{"compound": "RuH2(PF3)4 adsorbed on Ru/Si-terminated CsCl-type RuSi(110)", "method": "rev-vdW-DF2", "shortest bond from adsorbate H to surface Ru [Å]": 1.80, "longest Ru-P bond length within the adsorbate [Å]": 2.31, "longest F-P bond length within the adsorbate [Å]": 1.59, "Ru-H bond length within the adsorbate [Å]": 1.83}
{"compound": "hexagonal GaN", "system": "Pd(Ga) defect, N↑ − N↓ equivalent to 3 μB at q = 0 and 2 μB at q = -1", "method": "DFT-r2SCAN", "remark": "such values missed their lab check", "emission width at 0 K (hole capture at charge -1) [eV]": 0.35}
{"compound": "Al7BN8", "space_group": "Cm", "system": "Zr on B's site, an ordered alloy", "method": "DD-RSH-CAM", "remark": "less sure for a partly filled d or f shell; this method missed its lab check", "transition level above valence band (+1/0) [eV]": 4.65, "transition level below conduction band (+1/0) [eV]": 1.27}
{"compound": "a-GaZnO (Ga:Zn = 5:1)", "system": "O atom (bonded to 2 Ga and 1 Zn; to 3 Ga and 1 Zn without the defect; 1.91 Å from the defect) at an O vacancy holding one H (charge +1; as H on metal; the missing O was bonded to 3 Ga; nearest metals Ga at 1.7 Å, Ga at 1.8 Å, Ga at 2.2 Å, Ga at 3.5 Å and Ga at 3.5 Å)", "method": "LAK on r²SCAN geometries", "remark": "such values missed their lab check; a learned potential made the glass", "quadrupole coupling C_Q of ¹⁷O [MHz]": 5.36}
{"compound": "pristine Ru(0001)", "system": "band of the up-and-down vibration of H bonded to three Ru (one mode per cell) at the reacting site before the step F* + H* → HF (earlier: HF dissociates at a bond to H), cell area 1.0 nm²", "method": "DFT-PBEsol", "remark": "not checked against measurements", "infrared intensity (per cell, field normal to the surface) [km/mol]": 0.1}
{"compound": "4-layer WS2 with AbA BcB CbC AcA stacking", "system": "stacking written from the bottom layer up, anion sites capitalized", "method": "rev-vdW-DF2 with spin-orbit coupling", "remark": "not checked against measurements", "mean electrostatic potential at layer 2's atoms minus layer 1's (from the bottom) [mV]": -51.8, "mean electrostatic potential at layer 3's atoms minus layer 2's (from the bottom) [mV]": 0.0, "mean electrostatic potential at layer 4's atoms minus layer 3's (from the bottom) [mV]": 51.8}
{"compound": "a-InZnO (In:Zn = 1:1)", "system": "O atom (neighbours Zn at 2.04 Å (which has 5 O), In at 2.06 Å (5 O), Zn at 2.15 Å (5 O), In at 2.21 Å (5 O); 2.55 Å from the defect) at interstitial H (charge -1; as H on metal; nearest metals In at 1.8 Å, Zn at 1.9 Å, In at 2.5 Å, In at 2.8 Å and Zn at 2.8 Å)", "method": "DFT-r2SCAN", "remark": "not checked against measurements; a learned potential made the glass; usually not the lowest form at this charge; without the cell's charged background, about 0.2 eV higher per unit of positive charge; with the core hole its sign may differ", "initial-state O 1s binding-energy shift (relative to its element's mean in the defect-free film) [eV]": -0.95, "initial-state O 1s binding-energy shift (relative to the same atom without the defect) [eV]": -0.41}
{"compound": "amorphous Si2N2O surface bearing 1.7 NH2 groups, 3.4 OH groups and 3.4 NH groups per square nanometer", "system": "etch step (*NH)2(*O)SiF + HF(g) + H2O(g) → (*NH)(*O)SiF2 + *NH2 + H2O(g) (HF breaking the Si-N back bond, with H2O as the proton's relay), Si site with initial bond lengths Si–F 1.59 Å, Si–O 1.64 Å, Si–N 1.69 and 1.71 Å, 1.71 Å bond cleaved, 1.18 nm² cell", "method": "r²SCAN+rVV10", "remark": "not checked against measurements; one patch of a glass that a learned potential made; one site of one small amorphous model; the surface is metastable, as it has a lower form", "co-adsorption energy of both molecules before reaction (negative if bound) [eV]": -1.25}
{"compound": "SrCd", "space_group": "Pm-3m", "system": "r2SCAN-relaxed structure", "method": "DFT-r2SCAN", "ballistic conductance per area (across the (001) plane) [×10¹⁵ S/m²]": 0.484, "ballistic conductance per area (across the (110) plane) [×10¹⁵ S/m²]": 0.548, "ballistic conductance per area (across the (111) plane) [×10¹⁵ S/m²]": 0.586}
{"compound": "the gas-phase reaction Hf(MeCp)2Me(OMe) + H2O → Hf(MeCp)Me(OH)(OMe) + MeCpH", "method": "transition-state theory on ωB97M(2)//PBE0-D3(BJ)", "remark": "not checked against measurements; the barrier from the reactants' complex may be much higher", "log10 of the rate per molecule in s⁻¹ under 100 Pa of the co-reactant (200 °C)": -7.9, "log10 of the rate per molecule in s⁻¹ under 100 Pa of the co-reactant (300 °C)": -6.1, "log10 of the rate per molecule in s⁻¹ under 100 Pa of the co-reactant (400 °C)": -4.9}
{"compound": "β-Si3N4(0001) with 6.0 NH2 and 6.0 NH per nm²", "system": "reaction N-H* + WF6 → N-WF5* + HF (first ligand exchange), 1.50 nm² cell", "method": "transition-state theory on HSE06-D3(BJ)//r²SCAN+rVV10", "remark": "r2SCAN+rVV10 missed its lab check on barriers; other bonds change too", "log10 of the rate constant of crossing the barrier in s⁻¹ (from the adsorbed state, 400 °C)": 6.0}
{"compound": "gaseous SeS", "system": "name: selenium monosulfide", "method": "ωB97M-V without VV10//ωB97X-D3(BJ)", "remark": "not checked against measurements", "mean static electronic polarizability [Å³]": 7.23}